BaCaPb (F$\bar{4}$3m, No. 216) | HSE06 hybrid DFT | calculated bandgap energy 0.63 eV
LiFeAlSi (F-43m) | r2SCAN meta-GGA | calculated bandgap energy 0.00 eV
Ca$_{2}$(CN$_{2}$)I$_{2}$ (C2/m, No. 12) | HSE06 hybrid DFT | calculated bandgap energy 4.95 eV
Na2LiSb (P63/mmc) | r2SCANh | calculated bandgap energy 1.66 eV
double perovskite barium ferromolybdate (Fm-3m) | DFT (PBE) | calculated bandgap energy 0.00 eV
Ba$_{2}$TcO$_{4}$ (C2/m, No. 12) | HSE06 hybrid DFT | calculated bandgap energy 1.93 eV
Cs2ZnSiS4 (C2) | r2SCAN+rVV10 | calculated bandgap energy 4.02 eV
Cs2BiInCl6 (Fm-3m) | HSE06 hybrid DFT | calculated bandgap energy 1.29 eV
Ti$_{3}$VFe$_{5}$Al (R$\bar{3}$m, No. 166) | HSE06 hybrid DFT | calculated bandgap energy 0.00 eV
MgHfN$_{2}$ (I4$_{1}$/amd, No. 141) | HSE06 hybrid DFT | calculated bandgap energy 1.76 eV
SrMoO$_{4}$ (P4/nbm, No. 125) | r2SCAN meta-GGA | calculated bandgap energy 3.64 eV
AsCl$_{2}$F$_{7}$ (P1, No. 1) | r2SCAN+D4 | calculated bandgap energy 2.98 eV
NiIBr (P6$_{3}$mc, No. 186) | HSE06 hybrid DFT | calculated bandgap energy 2.39 eV
ZrBe2Si2 (I4/mmm) | r2SCAN meta-GGA | calculated bandgap energy 0.00 eV
Tm$_{2}$Au$_{5}$ (C2/m, No. 12) | DFT (PBE) (remark: 4f levels left out) | calculated bandgap energy 0.00 eV
BaNdMn$_{2}$O$_{5}$ (P4/mmm, No. 123) | r2SCAN meta-GGA (remark: 4f levels left out) | calculated bandgap energy 0.00 eV